hexagonal Sc₄GaAlN₂ (P-6m2), (11-20)-oriented surface, 8.0 Å film; DFT (LDA); work function 2.8 eV
tetragonal Ba₂TaO₄ (I4/mmm), (001)-oriented surface, 19.9 Å film; DFT-PBEsol; work function 2.4 eV
MgYPdAu, (110)-oriented slab, about 12 Å thick, with Cu for the outermost Au; DFT-PBEsol; work function 3.3 eV
tetragonal Pd₃Al (I4/mcm), (101)-oriented surface, 6.7 Å film; DFT-r2SCAN; work function 4.8 eV
Y3PSb2 (I4/mmm), (110) surface, 11.9 Å film; DFT-PBEsol; work function 4.2 eV
zircon-type EuCrO₄, (110)-oriented surface, 5.2 Å film; DFT-PBEsol; work function 4.7 eV
monoclinic Pd₇Cu₅ (C2/m), (100)-oriented surface, 7.2 Å film; vdW-DF-cx (remark: doubtful: the cells may differ in a second way, such as a distortion that only some of them made, so their differences needn't come from the stated change); work function 5.1 eV
rhombohedral Ti₂Cr₂C₃N (R-3m), (11-20)-oriented surface, 5.9 Å film; r2SCAN+rVV10; work function 4.1 eV
SrMnSb2 (P4/nmm), (101) surface, 8.1 Å film; HSEsol (remark: not the ground state; doubtful); work function 3.8 eV
hexagonal Ca₃ZnAl₃Sn₂ (P-62m), (10-10)-oriented surface, 18.8 Å film; SCAN+rVV10; work function 3.2 eV
hexagonal LaRhGe (P6₃/mmc), (11-20)-oriented surface, 8.5 Å film; DFT-HSE06; work function 3.8 eV
Ca₃PtAl₃Sn₂, (10-10)-oriented slab, about 12 Å thick (on the ordered crystal's own axes); DFT-HSE06; work function 3.3 eV
Ag₄Cu, (001)-oriented slab, about 11 Å thick ({103} on the underlying tetragonal axes), with Zn for the outermost Ag; DFT (LDA); work function 4.5 eV
rhombohedral W₄C₃ (R-3m), (11-20)-oriented surface, 6.0 Å film; DFT-r2SCAN; work function 4.5 eV
rhombohedral Pd₂Se₃ (R-3c), (0001)-oriented surface, 8.2 Å film; DFT (LDA); work function 5.4 eV
Mn2FeSn (F-43m), (110) surface, 8.4 Å film; DFT-r2SCAN; work function 4.4 eV
Rb2TiF5 (Immm), (010) surface, 15.8 Å film; DFT (LDA); work function 2.3 eV
trigonal Nb₄W₃Mo₂ (P-3m1), (10-10)-oriented surface, 15.6 Å film; r2SCAN+SOC; work function 3.9 eV
hexagonal Mg₂RuGa (P6₃/mmc), (10-10)-oriented surface, 7.5 Å film; DFT-r2SCAN; work function 3.4 eV
MnFe₂Co, (11-20)-oriented slab, about 7 Å thick, with Ni for the outermost Mn; DFT-PBEsol (remark: doubtful); work function 4.4 eV
hexagonal Zr₄GeC₂S (P-6m2), (11-20)-oriented surface, 6.7 Å film; DFT-r2SCAN; work function 3.1 eV
monoclinic LaY₅As₆ (C2/m), (010)-oriented surface, 18.5 Å film; DFT-HSE06; work function 4.0 eV
Rh2Pt (I4/mmm), (100) surface, 9.5 Å film; DFT-PBEsol; work function 4.9 eV
monoclinic TaSn₂S₄Se₂ (Cm), two-dimensional crystal, 1 layer; HSE06+D3(BJ) (remark: doubtful); work function 5.5 eV
Fe3Ni (Immm), (010) surface, 9.8 Å film; DFT-r2SCAN; work function 4.8 eV
hexagonal ScCuGe (P-62m), (10-10)-oriented surface, 22.3 Å film; r2SCAN+SOC; work function 3.1 eV
cubic TaNbWRu (F-43m), (110)-oriented surface, 6.7 Å film; DFT-PBEsol; work function 4.7 eV
ScTe3, neutral Sc vacancy in a sheet, 32-atom cell; DFT-PBEsol (remark: doubtful); work function 4.8 eV
Ti2WAl (Fm-3m), (110) surface, 6.7 Å film; DFT-PBEsol; work function 4.6 eV
trigonal Sc₂ZrN₃ (P-3m1), (10-10)-oriented surface, 5.5 Å film; DFT-HSE06; work function 3.7 eV
trigonal Mo₃MnGa₂C₂ (P3m1), (11-20)-oriented surface, 7.5 Å film; DFT-r2SCAN; work function 4.1 eV
In2GeSTe2 (I4mm), (110) surface, 11.8 Å film; DFT-HSE06 (remark: doubtful: this k-mesh is coarse for a metal); work function 4.3 eV